- La5Sb4Te (space group Immm): r2SCAN+rVV10 magnetic moment 0.00 μ_B/atom
- In15MnP8Sb8 (space group C2): r2SCAN+rVV10 magnetic moment 0.13 μ_B/atom
- Au16RuY15 (space group Fm-3m): DFT-r2SCAN magnetic moment 0.00 μ_B/atom
- Ga15O32ScZn8 (space group R-3m): r2SCANh magnetic moment 0.00 μ_B/atom